formula	theory	result
atom of carbon inserted among 1 Ti and 4 Si neighbours in a void of the amorphous Ti0.50Si0.50 contact film on Si (sample no. 11, site no. 3)	r2SCAN (VASP, relaxed)	segregation energy from the bulk -0.71 eV; shift of the electron barrier 0.0134 eV; volume added by the dopant -0.257 Å³
Sb-doped a-Ti0.50(Si,Ge)0.50/Si0.5Ge0.5 contact sample 13 (dopant on Si site 1, plane 5, coordination: 3 Ge + 1 Si)	r2SCAN (VASP, relaxed)	segregation energy from the bulk -0.546 eV; shift of the electron barrier -0.833 eV; volume added by the dopant 10.5 Å³
a-Ti0.50(Si,Ge)0.50/Si0.5Ge0.5 interface model 7 with As_Ge in plane 1 (site 2, first shell of 2 Ge and 2 Si)	r2SCAN (VASP, relaxed)	segregation energy from the bulk -0.581 eV; shift of the electron barrier -0.439 eV; volume added by the dopant 0.715 Å³
sulfur dopant occupying silicon site 23 (surrounded by 7 Ti, 1 Ge and 1 Si) in the film of an a-Ti0.50(Si,Ge)0.50-on-Si0.5Ge0.5 contact (wide sample 3)	r2SCAN (VASP, relaxed)	segregation energy from the bulk -2.80 eV; shift of the electron barrier 0.00273 eV; volume added by the dopant 0.425 Å³
In-doped a-Ti0.50(Si,Ge)0.50/Si0.5Ge0.5 contact sample 9 (dopant on Si site 2, plane 3, coordination: 2 Ge + 2 Si)	PET-MAD (a learned potential, unrelaxed)	segregation energy from the bulk -0.408 eV
Si/amorphous Ti0.50Si0.50 interface (sample 9) with In in place of Si at site 2 of layer 1 (neighboring atoms: 5 Ti and 2 Si)	r2SCAN (VASP, relaxed)	segregation energy from the bulk -0.795 eV; shift of the electron barrier 0.151 eV; volume added by the dopant 3.66 Å³
S for Si in the film (site 2, with 3 Ti and 3 Si as neighbours) at a contact of amorphous Ti0.50Si0.50 on Si, wide sample 1	r2SCAN (VASP, unrelaxed)	segregation energy from the bulk -1.66 eV; shift of the electron barrier -0.0362 eV
a-Ti0.50(Si,Ge)0.50/Si0.5Ge0.5 interface model 9 with C_Ge in plane 5 (site 3, first shell of 3 Ge and 1 Si)	r2SCAN (our DFT code, on VASP's structure)	segregation energy from the bulk 0.224 eV; shift of the electron barrier 0.00685 eV
B for Ge in plane 2 (site 3, with 2 Ge and 2 Si as neighbours) at a contact of amorphous Ti0.62(Si,Ge)0.38 on Si0.5Ge0.5, sample 1	r2SCAN (VASP, relaxed)	segregation energy from the bulk 0.439 eV; shift of the electron barrier 0.321 eV; volume added by the dopant -11.5 Å³
P-doped a-Ti0.50(Si,Ge)0.50/Si0.5Ge0.5 contact sample 1 (dopant on Si site 1, plane 3, coordination: 2 Ge + 2 Si)	PET-MAD (a learned potential, unrelaxed)	segregation energy from the bulk -0.173 eV
interstitial Se in the amorphous film of an a-Ti0.50(Si,Ge)0.50/Si0.5Ge0.5 contact (site 3, 3 Ti, 3 Ge and 2 Si neighbors, sample 5)	r2SCAN (VASP, relaxed)	segregation energy from the bulk -2.70 eV; shift of the electron barrier 0.0508 eV; volume added by the dopant 15.1 Å³
a-Ni0.50Si0.50/Si interface model 3 with P_Si in plane 2 (site 1, 4 Si in the first shell)	r2SCAN (VASP, relaxed)	segregation energy from the bulk -0.978 eV; shift of the electron barrier -0.562 eV; volume added by the dopant -0.849 Å³
a-Ti0.50Si0.50/Si interface model 23 with B_Si in plane 4 (site 1, 4 Si in the first shell)	HSE06 (our DFT code, unrelaxed)	segregation energy from the bulk -0.524 eV; shift of the electron barrier 0.843 eV
Se for Si in the film (site 8, with 7 Ti and 2 Si as neighbours) at a contact of amorphous Ti0.50Si0.50 on Si, sample 11	PET-MAD (a learned potential, unrelaxed)	segregation energy from the bulk -0.468 eV
Ga for Si in plane 5 (site 3, with 1 Ge and 3 Si as neighbours) at a contact of amorphous Ti0.50(Si,Ge)0.50 on Si0.5Ge0.5, wide sample 3	PET-MAD (a learned potential, unrelaxed)	segregation energy from the bulk 0.0926 eV
a-Mo0.33Si0.67/Si interface model 2 with Sn_Si in plane 4 (site 1, 4 Si in the first shell)	r2SCAN (VASP, relaxed)	segregation energy from the bulk -0.0577 eV; shift of the electron barrier -0.137 eV; volume added by the dopant 9.37 Å³
Al for Si in the film (site 5, with 7 Ti and 1 Si as neighbours) at a contact of amorphous Ti0.50Si0.50 on Si, sample 9	PET-MAD (a learned potential, unrelaxed)	segregation energy from the bulk 0.0945 eV
Ge/amorphous Ti0.50Ge0.50 interface (sample 3) with S in place of Ge at site 2 of layer 1 (neighboring atoms: 1 Ti and 3 Ge)	PET-MAD (a learned potential, unrelaxed)	segregation energy from the bulk -1.36 eV
Al_Si in the film at the a-Ti0.33(Si,Ge)0.67/Si0.5Ge0.5 interface (sample 4, site 7, neighbors: 4 Ti, 2 Ge, 2 Si)	r2SCAN (VASP, relaxed)	segregation energy from the bulk -0.683 eV; shift of the electron barrier -0.013 eV; volume added by the dopant 2.01 Å³
sample 3 of the Si0.5Ge0.5/amorphous Ti0.33(Si,Ge)0.67 junction with Sn in place of Si at site 2 of plane 4 (coordination shell: 4 Si)	HSE06+SOC	segregation energy from the bulk 0.153 eV; shift of the electron barrier -0.0326 eV
As substituting for Si in plane 4 (site 1, 4 Si neighbors) at the a-Ti0.50Si0.50/Si interface, wide sample 2	r2SCAN (VASP, relaxed)	segregation energy from the bulk -0.209 eV; shift of the electron barrier -0.181 eV; volume added by the dopant -0.717 Å³
P substituting for Si on the film side of the interface between Si and amorphous Ti0.50Si0.50 (sample 23, site 2, coordinated by 5 Ti and 2 Si)	HSE06+SOC	segregation energy from the bulk -1.39 eV; shift of the electron barrier 0.0804 eV
Sn substituting for Si on the film side of the interface between Si and amorphous Ti0.62Si0.38 (sample 2, site 11, coordinated by 6 Ti and 2 Si)	r2SCAN (VASP, relaxed, spin orbit: False)	segregation energy from the bulk 0.449 eV; shift of the electron barrier -0.00971 eV; volume added by the dopant 9.48 Å³
Ga substituting for Si on the film side of the interface between Si and amorphous Ti0.50Si0.50 (sample 6, site 2, coordinated by 6 Ti and 3 Si)	PET-MAD (a learned potential, unrelaxed)	segregation energy from the bulk 0.207 eV